{"formula": "hexagonal NaAlSiO4", "sg": "P63, #173", "xc": "HSE06@PBE", "calculated band gap [eV]": 5.71}
{"formula": "tetragonal LiCu4PAs2", "sg": "P4/mmm, #123", "case": "at 8 GPa", "xc": "GGA-PBE", "calculated band gap [eV]": 0.00}
{"formula": "trigonal ordered CdS0.5Se0.5", "sg": "P3m1, #156", "case": "+1.5% strain along [0001], no Poisson relaxation", "xc": "HSE", "calculated band gap [eV]": 1.73}
{"formula": "HfSSe", "sg": "P2/m", "case": "-3% biaxial strain in the (100) plane", "xc": "B3LYP", "calculated band gap [eV]": 1.19}
{"formula": "monoclinic Mg2ZnSi2", "sg": "P2/c, #13", "xc": "r²SCAN", "calculated band gap [eV]": 0.00}
{"formula": "monoclinic NaLiAs2Se4", "sg": "Cm, #8", "case": "uniaxially strained by -2% along [010]", "xc": "mBJ", "calculated band gap [eV]": 0.72}
{"formula": "monoclinic Y2Bi2Se3Te3", "sg": "Cm, #8", "case": "(100) biaxial strain, ε = -1.5%", "xc": "PBE+D3(BJ)", "calculated band gap [eV]": 0.93}
{"formula": "hexagonal Sc3Al", "sg": "P63/mmc, #194", "xc": "DFT-LDA", "calculated band gap [eV]": 0.00}